At the r²SCAN molecular dynamics level, a recoiling Al atom in AlN [P63mc] (wurtzite structure, bonded to 4 N, 192-atom cell at 0 K, kicked along [0.91 -0.22 -0.69 -1], 48° from pointing at a bonded neighbour, on a line that passes 0.9 Å from the N atom 4.3 Å ahead, one trajectory after a recoil of 42.8 eV) shows a displacement of the primary knock-on atom from its lattice site at 3.22 fs of 0.56 Å, a displacement of the primary knock-on atom from its lattice site at 5.17 fs of 0.88 Å, a displacement of the primary knock-on atom from its lattice site at 7.2 fs of 1.20 Å, a displacement of the primary knock-on atom from its lattice site at 10.81 fs of 1.73 Å, a displacement of the primary knock-on atom from its lattice site at 16.38 fs of 2.46 Å and a displacement of the primary knock-on atom from its lattice site at 23.72 fs of 3.25 Å.